Computed values

DFT (PBEsol) gives ZrTi2MoZn2 (space group Cmmm, #65) (+1.5% strain applied along the [001] axis) a density of states within about 0.2 eV of the Fermi level of 0.868 states/eV per atom, an energy relative to the unstrained cell of 1.131 meV/atom and a uniaxial stress, positive in tension of 1.327 GPa.
HSE03 predicts that TiTaNiAl5 (space group P2, #3) has a density of states within about 0.2 eV of the Fermi level of 0.490 states/eV per atom.
WC gives NbCo2Pt (space group Fm-3m, #225) a density of states within about 0.2 eV of the Fermi level of 1.512 states/eV per atom, a mean Fermi velocity of 2.043 10⁵ m/s, a spin polarisation near the Fermi level of -55.28 % and a largest spin moment on one atom of 0.670 μB.
SCAN predicts that NaCl-type GaTe (6 GPa) has a density of states within about 0.2 eV of the Fermi level of 0.327 states/eV per atom and a mean Fermi velocity of 13.69 10⁵ m/s.
AM05 gives NbMo (space group Cmmm, #65) a density of states within about 0.2 eV of the Fermi level of 0.633 states/eV per atom and a mean Fermi velocity of 7.450 10⁵ m/s.
vdW-DF3-opt2 gives PdCoO2 delafossite a density of states within about 0.2 eV of the Fermi level of 0.181 states/eV per atom and a mean Fermi velocity of 4.694 10⁵ m/s.
r2SCAN meta-GGA gives In3Sn4 (space group C2/m, #12) (at the lattice parameters of Au3Sn4) a density of states within about 0.2 eV of the Fermi level of 0.411 states/eV per atom.
DFT (PBEsol) predicts that Co3Pd5 (space group P4/mmm, #123) (under biaxial strain of +3% in the (001) plane, other dimensions fixed) has a density of states within about 0.2 eV of the Fermi level of 1.177 states/eV per atom, a spin polarisation near the Fermi level of -74.76 %, a largest spin moment on one atom of 2.036 μB, a magnetocrystalline anisotropy (positive for an easy axis) of -0.084 meV/atom, a magnetocrystalline anisotropy per volume (positive for an easy axis) of -0.959 MJ/m³ and an orbital moment of the most magnetic element of 0.113 μB.
r2SCAN meta-GGA predicts that TiV2W (space group Immm, #71) (-3% (100) biaxial strain) has a density of states within about 0.2 eV of the Fermi level of 1.327 states/eV per atom, a mean Fermi velocity of 3.092 10⁵ m/s, an energy relative to the unstrained cell of 26.00 meV/atom and a mean in-plane stress, positive in tension of -9.273 GPa.
SG4 predicts that Hf2VGe2 (space group P4/mbm, #127) has a density of states within about 0.2 eV of the Fermi level of 0.528 states/eV per atom.
r2SCAN meta-GGA gives PbBeSTe (space group R3m) (at 0.5 GPa) a density of states within about 0.2 eV of the Fermi level of 0.260 states/eV per atom.
vdW-DF2 predicts that MnFe3PtNi3 (space group Imm2) (-1% biaxial strain in the (001) plane) has a density of states within about 0.2 eV of the Fermi level of 1.039 states/eV per atom, a spin polarisation near the Fermi level of -2.57 % and a largest spin moment on one atom of 2.793 μB.
vdW-DF-C09 gives Ru2CoCu5 (space group P3m1, #156) a density of states within about 0.2 eV of the Fermi level of 0.899 states/eV per atom, a spin polarisation near the Fermi level of -9.88 % and a largest spin moment on one atom of 1.205 μB.
r2SCAN+rVV10 predicts that Au3InSnBi (space group R3, #146) has a density of states within about 0.2 eV of the Fermi level of 0.399 states/eV per atom.
r2SCAN meta-GGA gives Ir2Al3 (space group P6_3/mmc, #194) (6 GPa) a density of states within about 0.2 eV of the Fermi level of 0.308 states/eV per atom.
DFT-LDA predicts that Cr3C2 (space group Cmcm, #63) has a density of states within about 0.2 eV of the Fermi level of 0.733 states/eV per atom.